Simulation summary

DFT (PBEsol) gives ordered Cd0.5Zn0.5Te (R3m) (+1.2% shear, axes [1-100] and [0001]) a calculated band gap of 0.69 eV.
r2SCAN meta-GGA predicts that Sc2GaAlO6 (Cm) has a calculated band gap of 4.58 eV.
DFT-LDA predicts that Au2PdSn3 (R-3c) has a calculated band gap of 0.00 eV.
As measured, Si0.5Ge0.5 (alloy, amorphous) has an optical gap of 1.43 eV (film, hydrogenated a-Si,Ge:H, about 50 at.% Ge, magnetron sputtered, Tauc plot). HSE06 hybrid DFT predicts that ordered Si0.5Ge0.5 (Pmna) (-3% (001) biaxial strain) has a calculated band gap of 0.65 eV.